Simulation summary

Crystal & System & Method & Remark & Passivation reaction energy (negative if exothermic) exchanging atoms with α-rhombohedral B and graphite (Fermi level at mid-gap of 4H-SiC) [eV] \\
\hline
C dangling bond (backed by three C, a C on a Si site of the top layer) with B in place of the C near the interface of SiO2 on the polar faces of 4H-SiC (model 4) & depth 1.1 Å in the 4H-SiC, SiO$_{2}$ on Si-face (0001), interface 1 & DFT-r2SCAN & one site in one model; not checked against measurements & -2.87 \\